Within rev-vdW-DF2, SiOC(CF3)(CHC(CF3)(O))/Cu(111) (remark: some starts fell apart, so it may be short-lived) is found to have a shortest interfacial O–Cu bond, adsorbate O to surface Cu of 2.10 Å, a shortest interfacial C–Cu bond, adsorbate C to surface Cu of 2.10 Å, a shortest interfacial Si–Cu bond, adsorbate Si to surface Cu of 2.22 Å, a max. O-C bond length (adsorbate) of 1.36 Å, a maximum C–C bond distance in the adsorbate of 1.54 Å and an O-Si bond length of the adsorbed species of 1.69 Å.